{"formula": "tantalum nitride (10-10) (P-62m)/A15 tungsten(110) junction", "xc": "r2SCAN+rVV10", "work of separation [J/m²]": 5.25, "shortest distance across [Å]": 1.97, "contact potential [eV]": 0.68}
{"formula": "interface between Ba0.6Ti0.4O1.2N0.13 and gallium nitride", "xc": "DFT-r2SCAN", "remark": "a learned potential made the glass", "insulator density [g/cm³]": 4.496, "insulator's optical permittivity": 3.584}
{"formula": "cubic zinc sulfide (110)/cubic silicon(110) heterostructure", "xc": "r2SCAN+rVV10 with HSE06 band edges", "valence offset (film less substrate) [eV]": -1.61, "measured": "the interface of Si with ZnS: valence band offset 0.7 eV (in size, (111) face)"}
{"formula": "F as an interstitial at the interface of NiSi(101) on Si(111)", "case": "1.95×10¹⁴ per cm²", "xc": "DFT-HSE06", "remark": "another sort of site lies lower; a lone dopant may differ; an idealized interface; the same calculation in r2SCAN failed its lab check", "energy relative to the main interface site (as an interstitial, in the interior of Si) [eV]": 1.86, "energy relative to the main interface site (as an interstitial, in the interface) [eV]": 0.00, "energy relative to the main interface site (in place of Si, in the first atomic layer of NiSi) [eV]": -0.28, "energy relative to the main interface site (as an interstitial, in the interior of NiSi) [eV]": 3.53}